BaLa2O4 [R3m]
functional: DFT-HSE06
calculated band gap: 4.41 eV

Sn$_{3}$Ge(PO$_{4}$)$_{4}$ [P2$_{1}$, no. 4]
functional: DFT-r2SCAN
formation energy from the elements: -2.10 eV per atom

Ru$_{3}$Si [P4/mmm, no. 123], (001)-oriented surface
functional: DFT-r2SCAN
specific surface energy: 2.52 J/m2

AgGaP2S6 [P-31c]
functional: r2SCAN+rVV10
energy barrier for interlayer sliding: 1.28 meV/Å^2

MoAlB MAB phase [Cmcm, no. 63], neutral point defect V$_{Al}$, Al-rich conditions
functional: DFT-r2SCAN
defect formation energy: 1.28 eV

Li2LaAlO4 [I-42m]
functional: DFT-HSE06
calculated min. direct gap: 6.75 eV
theoretical density: 4.53 g/cm^3
formation energy with respect to competing phases: 27 meV/atom

BeGaB$_{3}$O$_{7}$ [C222$_{1}$, no. 20]
functional: evGW0
calculated band gap: 8.06 eV

WNiPt [Ama2, no. 40]
functional: DFT-r2SCAN
net magnetization: 0.00 Bohr magnetons per atom